Task: estimate the r2SCAN+rVV10 result for Hf1 N3 Ti1 Zr1 [Imm2] (uniaxially strained by -1.6% along [100]).
Answer: density of states within about 0.2 eV of the Fermi level 0.385 states/eV per atom

Q: What does r²SCAN give for ordered Hf<sub>0.375</sub>Ti<sub>0.625</sub>Si [Pmm2]?
A: The density of states within about 0.4 eV of the Fermi level is 0.469 states/eV per atom.